r2SCAN meta-GGA predicts that cation-codoped polar orthorhombic HfO₂ containing Sc (12.5% of cation sites) and Mo (6.25% of cation sites) (stress-free, one quasi-random Hf26Sc4Mo2O64 cell, lowest unconstrained path found for polarization reversal in 32 formula units) (remark: not checked against measurements; the saddle is unconfirmed) has a ferroelectric switching barrier of 35.1 meV per formula unit.
rev-vdW-DF2//r2SCAN+rVV10 gives the reaction PH3(g) → PH2* + H* (dissociative adsorption; PH2 goes to the B atom and H to the Ge atom) at the two atoms of one dimer (bare Ge and bare B) on adsorbate-free Ge(001)-(2×1) (2.56 nm² cell) (remark: r2SCAN+rVV10 missed its lab check on barriers) a ΔE‡ (from the adsorbed state) of 0.84 eV, an apparent barrier referenced to separated reactants of -0.36 eV and an activation energy of the reverse reaction of 0.93 eV.
r2SCAN molecular dynamics gives a primary Al recoil in AlN (P6₃mc) (wurtzite structure, bonded to 4 N, 192-atom cell at 0 K, kicked along [-0.52 1 -0.48 0.13], 41° from pointing at a bonded neighbour, on a line that passes 0.4 Å from the Al atom 3.1 Å ahead) a maximum PKA displacement at a recoil energy of 35.7 eV of 2.64 angstrom, a maximum PKA displacement at a recoil energy of 42.8 eV of 2.80 angstrom, a maximum PKA displacement at a recoil energy of 51.4 eV of 3.01 angstrom, a maximum PKA displacement at a recoil energy of 56.3 eV of 3.14 angstrom and a maximum PKA displacement at a recoil energy of 61.6 eV of 4.51 angstrom.
r2SCAN meta-GGA gives an O atom (bonded to 1 In, 1 Ga and 2 Zn; 3.59 Å from the defect) at an O vacancy (charge 0; the missing O was bonded to 1 In and 2 Ga; nearest metals Ga at 1.1 Å, Ga at 1.7 Å, In at 2.6 Å, In at 3.0 Å and Zn at 3.3 Å) in non-crystalline In–Ga–Zn oxide with [In]:[Ga]:[Zn] = 2:1:1 (remark: such values missed their lab check; a learned potential made the glass) a C_Q(¹⁷O) of 3.76 MHz and an asymmetry parameter η of the electric field gradient tensor of 0.64.
LAK with a full core hole on r2SCAN geometries gives an O atom (neighbours In at 2.12 Å (which has 6 O), In at 2.15 Å (5 O), In at 2.20 Å (6 O), In at 2.27 Å (5 O)) in non-crystalline In–Ga–Zn oxide with [In]:[Ga]:[Zn] = 10:1:1 (defect-free, quenched sample 7, 1 eV broadening, energy scale calibrated to ZnO's measured peak) (remark: not checked against measurements; a learned potential made the glass) an O K-edge absorption intensity at the top of peak 1 of 2 (as a cross section) of 1.14 Mb and a cross section at the 2nd of 2 maxima in the O K-edge NEXAFS of 0.69 Mb.
rev-vdW-DF2 gives MoH2Cp2* → MoH2(Cp)* + (Cp)* on Mo(321) precovered with 10.8 H per nm² (1.67 nm² cell) a length of the breaking Mo-C bond in the transition state of 2.76 angstrom, a TS imaginary mode frequency with a frozen slab (absolute value) of 42 cm⁻¹, a transition-state net Bader charge of the adsorbate of -1.27 e and an E_ZPE(TS) − E_ZPE(IS) of 0.00 eV.
r2SCAN meta-GGA gives an O atom (bonded to 1 Ga and 3 Zn at 1.92 to 2.13 Å) in amorphous Ga-Zn mixed oxide with a molar Ga-to-Zn ratio of 1:2 (defect-free, quenched sample 5) (remark: such values missed their lab check; a learned potential made the glass) a C_Q(¹⁷O) of 3.02 MHz and an asymmetry parameter η of the electric field gradient tensor of 0.58.
B3LYP-D4/C-PCM gives the saddle point for breaking the Mo-O bond of the MoO₂(OH)-OMoO₂OH cluster (MoO₃ model) by the OH⁻ anion in water (2 further explicit waters, etchant at 1 mol/L, hydrolysis; at this point: Mo-O breaks) a Mo–O(leaving group) distance of 2.877 angstrom and an imaginary frequency magnitude of 51 cm⁻¹.
BEEF-vdW on rev-vdW-DF2 geometries gives an ordered monolayer of C6H6O (R-OH → RO* + ½ H2, R = phenyl) on unmodified aluminum (111) (4.84 molecules per nm², 2 per cell) (remark: this kind of calculation missed its lab check; such changes were mostly too negative; a thicker slab binds a little more weakly) a work function shift relative to the uncoated surface of -0.17 eV.
DFT (PBEsol) gives substitutional Ta on the Si site at the Si-terminated CoSi₂(111)/β-Si₃N₄(0001) coincidence interface (one solute atom per 0.49 nm², matched at 4:1 surface cells, rotated by 0°, Si3N4 strained by -1.2% and -1.2%) (remark: the same calculation in r2SCAN missed its lab check; an idealized interface, with no sites tried inside the Si3N4; depends on the coverage, as the cell is narrow; the fracture surfaces are metastable) a Rice-Wang embrittlement energy per solute atom, signed negative for embrittlers and positive for cohesion enhancers, solute ending up on the CoSi₂ fracture surface of -0.31 eV.
harmonic transition-state theory on optB88-vdW//rev-vdW-DF2 gives the elementary step *NH₃ → *NH₂ + *H on Rh(111) in the presence of 1.9 adsorbed MeCp per nm² (1.57 nm² cell) (remark: the same calculation in rev-vdW-DF2 missed its lab check on clean surfaces' barriers) a 200 °C forward rate constant, log10(k/s⁻¹) of 1.4, a 300 °C forward rate constant, log10(k/s⁻¹) of 3.4, a 400 °C forward rate constant, log10(k/s⁻¹) of 4.9, a log10 of the reverse rate constant in s⁻¹ at 300 °C, per site at unit coverages of 4.2 and a log10 of the reactive sticking coefficient at 300 °C, neglecting site blocking by the layer of -5.0.
HSE06 (partly with r2SCAN force constants) + T-matrix predicts that cadmium substituting for gallium in hexagonal GaN (charge -1) (remark: not checked against measurements; the defect's scattering is probably a little low; a charged defect's resonance can depend on the cell's size) has a lowest phonon scattering resonance frequency (sharp or broad) from phase-shift analysis of 3.4 THz.